{"compound": "Na3Tl3SnCl8", "space_group": "R-3m", "method": "r2SCAN+rVV10", "mean Bader basin volume (Na) [Å³]": 9.3, "mean Bader basin volume (Tl) [Å³]": 31.5, "mean Bader basin volume (Sn) [Å³]": 22.0, "mean Bader basin volume (Cl) [Å³]": 33.5}
{"compound": "Co3InGe2", "space_group": "P6/mmm, hexagonal", "method": "r²SCAN", "mean Bader basin volume (Co) [Å³]": 12.1, "mean Bader basin volume (In) [Å³]": 19.6, "mean Bader basin volume (Ge) [Å³]": 16.0}
{"compound": "Li2LaAlO4", "space_group": "I-42m", "method": "r²SCAN", "mean Bader basin volume (Li) [Å³]": 3.0, "mean Bader basin volume (La) [Å³]": 18.2, "mean Bader basin volume (Al) [Å³]": 3.5, "mean Bader basin volume (O) [Å³]": 15.5}
{"compound": "BaAuIn2Si", "space_group": "I4mm, tetragonal", "method": "r²SCAN", "mean Bader basin volume (Ba) [Å³]": 26.5, "mean Bader basin volume (Au) [Å³]": 28.5, "mean Bader basin volume (In) [Å³]": 23.5, "mean Bader basin volume (Si) [Å³]": 24.2}
{"compound": "Fe2Rh", "space_group": "P-3m1, trigonal", "method": "r²SCAN", "mean Bader basin volume (Fe) [Å³]": 11.0, "mean Bader basin volume (Rh) [Å³]": 16.6}
{"compound": "YTaCo2", "space_group": "P4/mmm", "method": "r²SCAN", "mean Bader basin volume (Y) [Å³]": 15.4, "mean Bader basin volume (Ta) [Å³]": 15.2, "mean Bader basin volume (Co) [Å³]": 18.1}
{"compound": "BiGaAl2S6", "space_group": "C2/c, monoclinic", "method": "r2SCAN+rVV10", "mean Bader basin volume (Bi) [Å³]": 23.5, "mean Bader basin volume (Ga) [Å³]": 12.9, "mean Bader basin volume (Al) [Å³]": 5.3, "mean Bader basin volume (S) [Å³]": 32.6}
{"compound": "Ni7GaAs2", "space_group": "I4/mmm, tetragonal", "method": "r²SCAN", "mean Bader basin volume (Ni) [Å³]": 11.6, "mean Bader basin volume (Ga) [Å³]": 11.3, "mean Bader basin volume (As) [Å³]": 15.3}
{"compound": "LaSnBi", "space_group": "Cmcm, orthorhombic", "method": "r2SCAN+rVV10", "mean Bader basin volume (La) [Å³]": 24.5, "mean Bader basin volume (Sn) [Å³]": 34.4, "mean Bader basin volume (Bi) [Å³]": 34.3}
{"compound": "Ho2Co12P7", "space_group": "P-6, hexagonal", "method": "r²SCAN", "mean Bader basin volume (Ho) [Å³]": 13.5, "mean Bader basin volume (Co) [Å³]": 10.3, "mean Bader basin volume (P) [Å³]": 13.7}
{"compound": "Mg2CoSn2", "space_group": "C2/c, monoclinic", "method": "r²SCAN", "mean Bader basin volume (Mg) [Å³]": 7.6, "mean Bader basin volume (Co) [Å³]": 19.9, "mean Bader basin volume (Sn) [Å³]": 36.9}
{"compound": "Zr5CdPb3", "space_group": "P63/mcm, hexagonal", "method": "r²SCAN", "mean Bader basin volume (Zr) [Å³]": 17.9, "mean Bader basin volume (Cd) [Å³]": 23.2, "mean Bader basin volume (Pb) [Å³]": 30.7}